First-principles data

A Sr_Y center in rhombohedral Al₂YLaO₆ in R32, No. 155 (site fraction 1/4) was studied in PBEsol, where its lattice parameter along the a axis equals 5.322 Å, its c-axis lattice parameter equals 12.88 Å, its average bond length at the dopant site (3 nearest neighbors) equals 2.462 Å and its change in cell volume per atom equals 0.702 %.
Within r²SCAN, a B_C center in hexagonal Nb₂CN in P6̄m2, No. 187 (site fraction 1/12) is found to have a ΔE_sub of 1.4 eV.